When CmCl₃ [P6₃/m, #176] (+3.6% shear strain between [11-20] and [1-100]) is calculated with DFT-PBEsol, the net magnetic moment μ is 1.8 Bohr magnetons per atom.
When lanthanum ferrite [P4mm, #99] is calculated with rev-vdW-DF2, the net magnetic moment μ is 0.0 Bohr magnetons per atom. Measurements on LaFeO3 (orthorhombic perovskite, Pnma) find a saturation moment per atom of 0.0088 μB (single crystal, in a saturating field, weak ferromagnetic moment of canted antiferromagnet).
We ran WC on V2CoNiSi2 [P-4m2] (remark: doubtful) and found that its net magnetic moment μ is 0.0 Bohr magnetons per atom.
When Fe₂NiIrGe₈ [Immm, #71] is calculated with DFT-PBEsol, the net magnetic moment μ is 0.1 Bohr magnetons per atom.